* H interstitial adjacent to the In-terminated InAs(001)/HfO2 interface, 1.3 Å into the InAs from interface 1, the upper cation-terminated (001) face of InAs against HfO2, bonded to 1 O at charge +1, bonded to 1 O at charge -1, Fermi level at the VBM of InAs, against H2 molecules: r²SCAN (remark: one site in one model; its depth differs with its charge; not checked against measurements) formation energy (q = +1) -0.95 eV
* dmpd adsorbed on Ru(10-15) precovered with 13.3 O per nm², 1.35 nm² cell, dmpd: 2,4-dimethylpentadienyl: rev-vdW-DF2 (remark: this method missed its lab check on clean surfaces; the layer rearranges into a higher form than its reference, and a lower one may exist; the search may have missed a lower arrangement of the layer) formation energy (reference species: CH4(g), H2(g)) 6.06 eV, adsorption energy penalty vs. the clean surface (positive = weaker binding) 2.89 eV
* single O2 molecule in an interstitial position in amorphous 1:5 In-Ga oxide, next to a void, where at charge 0 it settles as triplet-state O2, both O atoms lacking metal bonds, Fermi level at the bottom of the conduction band, O2 gas as the reference state: HSE06 (remark: a learned potential made the glass; not checked against measurements, and a related check on crystals missed; without dispersion; one site in one model) defect formation energy, q = 0 0.69 eV, defect formation energy, q = -1 0.20 eV, defect formation energy, q = -2 -0.74 eV
* SiH3 at Ni-terminated Ni2Si(100) (δ phase, b < a < c axis convention) precovered by 5.7 CO per nm², surface cell area 1.05 nm²: optB88-vdW//rev-vdW-DF2 (remark: the same calculation in rev-vdW-DF2 missed its lab check on clean surfaces; the layer rearranges into a higher form than its reference, and a lower one may exist) formation energy (reference species: SiH4(g), H2(g)) -1.07 eV, adsorption energy penalty vs. the clean surface (positive = weaker binding) 0.57 eV
* CH3CH2CH2CH2/Ir(100): RPBE//rev-vdW-DF2 (remark: the same calculation in rev-vdW-DF2 missed its lab check) formation energy (reference species: CH4(g), H2(g)) 3.10 eV
* CH3C adsorbate on Ni2Al3(10-11), Al-terminated: RPBE//rev-vdW-DF2 (remark: the same calculation in rev-vdW-DF2 missed its lab check) formation energy (reference species: CH4(g), H2(g)) 1.52 eV
* an O vacancy near the interface of Al2O3 on In-terminated InP(001), 5.8 Å into the amorphous Al2O3 from interface 2, the lower cation-terminated (001) face of InP against Al2O3, at a site bonded to 3 Al, Fermi level at the VBM of InP, against O2 molecules: HISS (remark: one site in one model; a nearby site is lower; a lower state of another sort isn't counted; not converged with the cell's size; a lower structure may be missing; not checked against measurements) formation energy (q = +2) 4.00 eV
* PH2 adsorbed on θ-CuAl2(101) (Al/Cu-terminated): r²SCAN+rVV10//rev-vdW-DF2 (remark: the same calculation in rev-vdW-DF2 missed its lab check) formation energy (reference species: PH3(g), H2(g)) -0.99 eV
* CHOH adsorbed on Mo(321) already carrying 5.4 I adatoms per square nanometre, surface cell area 1.11 nm²: optB88-vdW//rev-vdW-DF2 (remark: the same calculation in rev-vdW-DF2 missed its lab check on clean surfaces) reaction energy to form it from the gases CH4, H2O and H2 1.77 eV, adsorption energy penalty vs. the clean surface (positive = weaker binding) 0.84 eV
* Mo(CH3NCH2)(N(CH3)2)3 adsorbed on Mo/Si-terminated tetragonal MoSi2(110): r²SCAN+rVV10//rev-vdW-DF2 (remark: the same calculation in rev-vdW-DF2 missed its lab check) formation energy taking Mo(s), CH4(g), NH3(g) and H2(g) as the reference states 6.23 eV
* Al vacancy near the pseudomorphic Al0.25Ga0.75N/GaN(0001) interface, 1.0 Å into the Al0.25Ga0.75N from interface 2, the N face, (000-1), of GaN against Al0.25Ga0.75N, at a site bonded to 4 N, Fermi level at the VBM of GaN, against fcc Al: r²SCAN (remark: one site in one model; the defect moves or rebonds away from this site; not checked against measurements) formation energy (q = +4) 9.52 eV, formation energy (q = +3) 9.04 eV, formation energy (q = +2) 9.41 eV
* adsorbed SiI on the Si-terminated (10-12) surface of TaSi2 at a preadsorbed Si coverage of 15.7 atoms nm⁻², surface cell area 1.53 nm²: optB88-vdW//rev-vdW-DF2 (remark: the same calculation in rev-vdW-DF2 missed its lab check on clean surfaces; the surface itself rearranges; the layer rearranges into a lower form than its reference; the layer is metastable) reaction energy to form it from the gases SiH4, HI and H2 -1.33 eV, adsorption energy penalty vs. the clean surface (positive = weaker binding) 0.23 eV
* interstitial H near the interface of Si3N4 on Si(111), 4.1 Å into the Si from interface 2, bonded to 2 Si at charge +1, bonded to 1 Si at charge -1, Fermi level at the VBM of Si, against H2 molecules: HISS (remark: one site in one model; its depth differs with its charge; not checked against measurements) formation energy (q = -1) 2.83 eV
* Ni(CH3N(CH3)CH2CHN(CH3)CH3)Cl2 on Ni(111): rev-vdW-DF2 (remark: this method missed its lab check; some starts fell apart, so it may be short-lived) formation energy w.r.t. Ni(s) + CH4(g) + NH3(g) + HCl(g) + H2(g) 2.65 eV
* an O vacancy near the interface of amorphous HfO2 on amorphous Al2O3, 4.1 Å into the amorphous HfO2 from interface 1, at a site bonded to 3 Hf, Fermi level at the VBM of amorphous HfO2, against O2 molecules: r²SCAN (remark: one site in one model; not converged with the cell's size; a lower structure may be missing; not checked against measurements) formation energy (q = +2) 1.79 eV
* gallium on the silicon site near the interface of SiO2 on polar-face GaN, 1.3 Å into the amorphous SiO2 from interface 2, the N face, (000-1), of GaN against SiO2, at a site bonded to 1 N + 3 O, Fermi level at the VBM of GaN, against α-Ga and Si: HSE06 (remark: one site in one model; a hybrid's energy for a metal is a doubtful reference; not checked against measurements) formation energy (q = +1) 2.67 eV, formation energy (q = 0) 4.23 eV, formation energy (q = -1) 4.95 eV
* As vacancy near the interface of Al2O3 on As-terminated GaAs(001), 3.6 Å into the GaAs from interface 1, the upper As-terminated (001) face of GaAs against Al2O3, at a site bonded to 4 Ga, Fermi level at the VBM of GaAs, against grey As: HSE06 (remark: one site in one model; not checked against measurements) formation energy (q = +3) 2.72 eV, formation energy (q = +2) 2.95 eV
* CH2C(CH2)NH adsorbate on NiAl(100), Al-terminated: RPBE//rev-vdW-DF2 (remark: the same calculation in rev-vdW-DF2 missed its lab check) reaction energy to form it from the gases CH4, NH3 and H2 2.21 eV
* SiCl* on Mo3Si(110) (Si-terminated) with 11.8 O per nm² pre-adsorbed, surface cell area 1.35 nm²: RPBE//rev-vdW-DF2 (remark: the same calculation in rev-vdW-DF2 missed its lab check on clean surfaces; the surface itself rearranges; the layer rearranges into a higher form than its reference, and a lower one may exist; an adsorbed state may be short-lived; the layer has a lower arrangement that the search missed) reaction energy to form it from the gases SiH4, HCl and H2 -0.09 eV
* oxygen vacancy (V_O) in amorphous indium hafnium oxide with In:Hf = 5:1, mean across sites, EF at CBM, reservoir ½O2: DD-PBE0 (remark: a learned potential made the glass; not checked against measurements; some of its traps are shallow in r2SCAN, and may ionise in a larger cell) defect formation energy, q = 0 3.45 eV
* CCHCHCC adsorbed on the mixed aluminum/cobalt-terminated (110) face of CoAl already carrying 13.2 aluminum adatoms per square nanometer, surface cell area 0.91 nm²: rev-vdW-DF2 (remark: this method missed its lab check on clean surfaces) formation energy (reference species: CH4(g), H2(g)) 6.70 eV
* H/RhAl(110) (Al/Rh termination, Rh precoverage 15.8 nm⁻²), surface cell area 1.01 nm²: r²SCAN+rVV10//rev-vdW-DF2 (remark: the same calculation in rev-vdW-DF2 missed its lab check on clean surfaces) ΔEf (vs. H2(g)) -0.77 eV, adsorption energy penalty vs. the clean surface (positive = weaker binding) -0.17 eV
* atomic H adsorbed on Al-terminated RuAl(100) precovered with 3.1 (Cp) per nm², surface cell area 1.61 nm²: optB88-vdW//rev-vdW-DF2 (remark: the same calculation in rev-vdW-DF2 missed its lab check on clean surfaces) ΔEf (vs. H2(g)) -0.33 eV
* adsorbed OH on the Al-terminated ZrAl3(110) slab in the D0₂₃ structure: RPBE//rev-vdW-DF2 (remark: the same calculation in rev-vdW-DF2 missed its lab check) formation energy (reference species: H2O(g), H2(g)) -1.32 eV